{"compound": "LaGa2P3 (lanthanum gallium phosphide)", "space_group": "Pmm2", "system": "no spin", "method": "r2SCAN+rVV10", "formation energy per atom [eV atom⁻¹]": -0.88}
{"compound": "LiFeAsO4 (lithium iron arsenate)", "space_group": "I-4", "method": "r2SCAN+U", "formation energy per atom [eV atom⁻¹]": -1.72}
{"compound": "Co2Au2Se5 (cobalt gold selenide)", "space_group": "Pm", "method": "r2SCAN+rVV10", "formation energy per atom [eV atom⁻¹]": -0.22}
{"compound": "Mg2LaAsS5", "space_group": "P-1", "method": "r2SCAN+rVV10", "formation energy per atom [eV atom⁻¹]": -1.43}
{"compound": "GaMoSbSe5", "space_group": "P-1", "method": "r2SCAN+rVV10", "formation energy per atom [eV atom⁻¹]": -0.55}
{"compound": "ReYNSeF2", "space_group": "R-3m", "method": "r2SCAN+rVV10", "formation energy per atom [eV atom⁻¹]": -2.29}
{"compound": "HgZn2O3", "space_group": "P21", "method": "r2SCAN+rVV10", "formation energy per atom [eV atom⁻¹]": -1.19}
{"compound": "Y4AgGa3", "space_group": "Imma", "method": "DFT (r2SCAN)", "formation energy per atom [eV atom⁻¹]": -0.64}
{"compound": "TaScO3S", "space_group": "P-1", "method": "r2SCAN+rVV10", "formation energy per atom [eV atom⁻¹]": -2.95}
{"compound": "Mg5B2 (magnesium boride)", "space_group": "Cmmm", "method": "DFT (r2SCAN)", "formation energy per atom [eV atom⁻¹]": 0.04}
{"compound": "MgNi2Mn3O8 (magnesium nickel manganese oxide)", "space_group": "Imm2", "method": "r2SCAN+U", "formation energy per atom [eV atom⁻¹]": -1.92}
{"compound": "CrMnSiO4", "space_group": "P21/c", "method": "r2SCAN+U", "formation energy per atom [eV atom⁻¹]": -2.43}
{"compound": "Pb2TiO6 (lead titanium oxide)", "space_group": "Pbcn", "method": "r2SCAN+rVV10", "formation energy per atom [eV atom⁻¹]": -1.81}
{"compound": "PdCr2Se4 (palladium chromium selenide)", "space_group": "C2/m", "method": "r2SCAN+rVV10", "formation energy per atom [eV atom⁻¹]": -0.66}
{"compound": "Y3InN4", "space_group": "R-3m", "method": "DFT (r2SCAN)", "formation energy per atom [eV atom⁻¹]": -1.45}
{"compound": "pyrite-type magnesium ditelluride", "space_group": "Pa-3", "method": "r2SCAN+rVV10", "formation energy per atom [eV atom⁻¹]": -0.72}